Calculated properties

With DFT (r2SCAN), we obtain for monoclinic Ga1 O5 Ru1 Sr1 (No. 15) a theoretical density of 5.44 g cm⁻³, a formation energy with respect to competing phases of 11 meV/atom and a cohesive energy (E_coh) of 5.15 eV atom⁻¹.
With DFT (r2SCAN), we obtain for tetragonal Co4 Ge5 (No. 116) a theoretical density of 8.05 g cm⁻³, a formation energy with respect to competing phases of 73 meV/atom, a cohesive energy (E_coh) of 4.28 eV atom⁻¹ and a total density of states (TDOS) at EF of 0.06 per eV per atom.
Calculations on tetragonal La2 Pd2 S5 (No. 84) with r²SCAN+rVV10 yield a theoretical density of 5.45 g cm⁻³, a formation energy with respect to competing phases of 33 meV/atom and a cohesive energy (E_coh) of 5.23 eV atom⁻¹.
With DFT (r2SCAN), we obtain for trigonal Fe2 Rh3 Sn3 Ti2 Zr1 (No. 156) a theoretical density of 8.72 g cm⁻³, a formation energy with respect to competing phases of 23 meV/atom, a cohesive energy (E_coh) of 5.18 eV atom⁻¹ and a total density of states (TDOS) at EF of 0.52 per eV per atom.
Calculations on tetragonal Hf1 O5 Sr3 (No. 123) with DFT (r2SCAN) yield a theoretical density of 5.95 g cm⁻³ and a cohesive energy (E_coh) of 6.17 eV atom⁻¹.
Calculations on MgFeGa (Pbcm) with DFT (r2SCAN) yield a theoretical density of 5.42 g cm⁻³, a cohesive energy (E_coh) of 3.20 eV atom⁻¹ and a total density of states (TDOS) at EF of 0.40 per eV per atom.
With DFT (r2SCAN), we obtain for Na4Ni3AuF12 (P21/c) a theoretical density of 4.80 g cm⁻³, a formation energy with respect to competing phases of 76 meV/atom and a cohesive energy (E_coh) of 3.95 eV atom⁻¹.
Calculations on Sr2Ge2Si (C2/c) with DFT (r2SCAN) yield a theoretical density of 4.18 g cm⁻³, a formation energy with respect to competing phases of -2 meV/atom, a cohesive energy (E_coh) of 3.79 eV atom⁻¹ and a total density of states (TDOS) at EF of 0.21 per eV per atom.
Calculations on monoclinic O1 S1 Sn1 (No. 14) with r²SCAN+rVV10 yield a theoretical density of 5.18 g cm⁻³, a formation energy with respect to competing phases of 140 meV/atom and a cohesive energy (E_coh) of 4.23 eV atom⁻¹. When O1 S1 Sn1 (phase not stated) is measured, the density is 5.31 g/cm³ (experimental, not X-ray).
Calculations on tetragonal Co1 Cu1 Ni1 S4 Sn1 (No. 129) with r²SCAN+rVV10 yield a theoretical density of 4.79 g cm⁻³, a formation energy with respect to competing phases of 215 meV/atom, a cohesive energy (E_coh) of 4.02 eV atom⁻¹ and a total density of states (TDOS) at EF of 0.22 per eV per atom.
With r²SCAN+rVV10, we obtain for triclinic Rh1 S4 V1 (No. 2) a theoretical density of 4.64 g cm⁻³, a formation energy with respect to competing phases of 94 meV/atom, a cohesive energy (E_coh) of 4.59 eV atom⁻¹ and a total density of states (TDOS) at EF of 0.10 per eV per atom.
Calculations on hexagonal F2 H1 Li6 N6 Tc3 (No. 193) with hybrid DFT (HSE06) yield a theoretical density of 4.46 g cm⁻³ and a formation energy with respect to competing phases of 175 meV/atom.
Calculations on CeCuCl6 (P2/c) with r²SCAN+U yield a theoretical density of 3.40 g cm⁻³.
Calculations on Ni3Ga2As (Pnma) with DFT (PBEsol) yield a theoretical density of 8.23 g cm⁻³, a formation energy with respect to competing phases of 32 meV/atom and a total density of states (TDOS) at EF of 0.33 per eV per atom.
Calculations on rhombohedral Mg5 O3 (No. 160) with DFT (r2SCAN) yield a theoretical density of 2.86 g cm⁻³, a formation energy with respect to competing phases of 54 meV/atom, a cohesive energy (E_coh) of 4.31 eV atom⁻¹ and a total density of states (TDOS) at EF of 0.10 per eV per atom.
With DFT (r2SCAN), we obtain for monoclinic Cu1 O5 Zr2 (No. 14) a theoretical density of 5.93 g cm⁻³, a formation energy with respect to competing phases of 42 meV/atom and a cohesive energy (E_coh) of 6.64 eV atom⁻¹.